crystal & symmetry & case & theory & remark & result \\
\hline
Zn6HgTe7 & P1, triclinic & neutral Te monovacancy (site 5 of 7), 28-atom supercell & r2SCAN & - & avg. 1NN radial relaxation around the defect (+ outward, − inward) -0.078 Å; maximum host-atom displacement Δr_max 1.253 Å \\
Bi4Ge3O12 & I-43d, cubic & Pd substituting for Ge, sublattice concentration 1/6 & r2SCAN+D3(BJ)-ATM & - & substitutional energy 6.78 eV \\
ordered Cd0.6Hg0.4Se0.2Te0.8 & Imm2, orthorhombic & (100) face, 6.8 Å thin film & vdW-DF3-opt2 & - & ionization potential (IP) 5.26 eV \\
rutile VO2 & P42/mnm & - & PBEsol+DMFT & - & largest paramagnetic-state d-shell local moment at long times 0.651 μB; largest unscreened (instantaneous) d-shell local moment 1.574 μB \\
GaFe2Ti3 & P4/mmm, tetragonal & - & PBEsol & - & c33 197.2 GPa; c44 84.89 GPa; νH 0.316; longitudinal wave speed cL in a polycrystal 6.289 km/s; isotropic aggregate VS 3.263 km/s; θD from the mean sound velocity 458.6 K \\
YCaAsS & R3m, rhombohedral & - & r2SCAN & - & incompressibility 66 GPa \\
La2Zn4SnGe3 & P-4m2 & - & MS0 & - & electronic density of states near the Fermi level (within about 0.4 eV) 0.391 states/eV per atom \\
InPt4Ba & F-43m, cubic & Sr substituting for Ba, sublattice concentration 1/4 & mBEEF & - & electronic density of states near the Fermi level (within about 0.4 eV) 0.363 states/eV per atom \\
In3Ag13 & Amm2, orthorhombic & neutral Ag monovacancy (site 5 of 7), 32-atom supercell & r2SCAN+rVV10 & - & electronic density of states near the Fermi level (within about 0.4 eV) 0.258 states/eV per atom \\
Co2Pt2NiAl & C2/m & (010) surface, 7.4 Å film & HSE06 & - & magnetic moment 0.85 Bohr magnetons per atom \\
Mo3Mg2O8 & P6_3mc, hexagonal & Cd substituting for Mo, sublattice concentration 1/6 & PBEsol & doubtful: this method may have relaxed the cell to another structure than the given one & electronic density of states near the Fermi level (within about 0.4 eV) 0.094 states/eV per atom \\
Hf4BaS8 & R-3m, rhombohedral & O substituting for S (site 2 of 2), sublattice concentration 1/16 & optPBE-vdW & - & electronic density of states near the Fermi level (within about 0.4 eV) 0.348 states/eV per atom \\
Ba3P2S8 & P-3m1 & - & PBEsol+D3(BJ) & - & ΔEf -1.57 eV per atom \\
Mg2Cd2ZnTe5 & Cm & Sb substituting for Te (site 1 of 5), 1 in 15 & r2SCAN & doubtful: the moment doesn't fit the electron count, so bands are partly filled on this k-mesh & total spin magnetic moment of the cell 0.557 μB; maximum atom-resolved spin moment 0.163 μB \\
hexagonal FeGe & - & Nb substituting for Ge (site 2 of 2), sublattice concentration 1/18 & r2SCAN & - & electronic density of states near the Fermi level (within about 0.4 eV) 0.536 states/eV per atom; electron spin polarization in an energy window around EF -7.93 %; total spin magnetic moment of the cell 39.79 μB; maximum atom-resolved spin moment 2.424 μB \\
In4PAs3 & R-3m & (11-20) surface, 9.9 Å film & HSE06 & doubtful: it includes the strain energy of another functional's geometry & surface formation energy 0.53 J/m² \\
InAgCa2 & Fm-3m, cubic & (110) face, 10.5 Å thin film & r2SCAN & - & surface formation energy 0.65 J/m² \\
Zr3NO & R-3, rhombohedral & (0001) face, 5.2 Å thin film & HSE06 & doubtful: it includes the strain energy of another functional's geometry & surface formation energy 1.69 J/m² \\
Ir2YO6 & - & (11-20)-cut slab, roughly 10 angstroms thick, using the ordered phase's crystallographic axes, outermost oxygen atoms replaced by nitrogen & MS-B86bl & - & work function Φ 5.60 eV \\
ThNa2F6 & P321, trigonal & (10-10) face, 15.6 Å thin film & PBEsol & - & calculated band gap 6.54 eV \\
RuRbCl6 & R-3m, rhombohedral & F substituting for Cl, sublattice concentration 1/24 & r2SCAN & - & total spin magnetic moment of the cell 0.000 μB; maximum atom-resolved spin moment 1.900 μB \\
MnRb2F5 & P4/mmm, tetragonal & neutral H in an interstitial position, 32-atom supercell & MS0 & doubtful & total spin magnetic moment of the cell 0.021 μB; maximum atom-resolved spin moment 4.130 μB \\
Rb3As2 & C2/c & (110) surface, 12.6 Å film & HSE06 & doubtful: it includes the strain energy of another functional's geometry & surface formation energy 0.17 J/m² \\
NdN & Fm-3m & (110) surface, 3.5 Å film & PBEsol+SOC & - & work function Φ 1.72 eV \\
FeHf4 & I4/m, tetragonal & (100) face, 7.7 Å thin film & HISS & - & work function Φ 3.46 eV \\
MnPd3 & P63/mmc & neutral Pd-on-Mn antisite, 24-atom cell, Pd-rich & r2SCAN & - & defect formation energy -0.14 eV \\
Co4Ga3Al & P4/mmm & (110) surface, 10.0 Å film & PBEsol & - & work function Φ 4.95 eV \\
In5NP2As2 & Cm, monoclinic & - & BEEF-vdW & doubtful: it includes the strain energy of another functional's geometry & ΔEf -0.06 eV per atom \\
Al2CoRh2MnTi2 & P-4m2, tetragonal & Ni substituting for Co, sublattice concentration 1/4 & LAK & doubtful: it includes the strain energy of another functional's geometry & substitutional energy -0.25 eV \\
ordered SnS0.2Te0.8 & C2/m, monoclinic & neutral Sn monovacancy (site 3 of 3), 30-atom supercell, elemental reference states & r2SCAN+rVV10 & doubtful: the cells may differ in a second way, such as a distortion that only some of them made, so their differences needn't come from the stated change & defect formation energy 0.45 eV \\
ZnBa2O3 & C2/c, monoclinic & Co substituting for Zn, sublattice concentration 1/4 & WC & - & calculated energy gap between occupied and unoccupied states 0.550 eV \\
Pt8Hf & I4/mmm, tetragonal & (100) face, 4.2 Å thin film & PBEsol & - & surface formation energy 2.53 J/m² \\